First-principles data

According to transition-state theory on RPBE//r2SCAN+rVV10, the etch step (*O)SiF3 + ClF3(g) → *OClF2 + SiF4(g) (ClF3 breaking the last Si-O back bond; once the site has reacted with 2 HF) on amorphous SiO2 with 4.1 F per nm² (at the Si that starts bonded to F at 1.56, F at 1.57, F at 1.57 and O at 1.60 Å, whose 1.60 Å bond breaks, 1.45 nm² cell) (remark: r2SCAN+rVV10 missed its lab check on barriers; a lower path may exist; one patch of a glass that a learned potential made; one site of one small amorphous model; the surface is metastable, as it has a lower form) has a log10 of the rate of crossing the barrier in s⁻¹ (from the gas at 1 Torr, per free site, 25 °C) of -37.8, a log10 of the rate of crossing the barrier in s⁻¹ (from the gas at 1 Torr, per free site, 250 °C) of -21.8, a log10 of the rate of crossing the barrier in s⁻¹ (from the gas at 1 Torr, per free site, 600 °C) of -13.1 and a log10 of the rate constant of crossing the barrier in s⁻¹ (from the adsorbed state, 25 °C) of -27.4.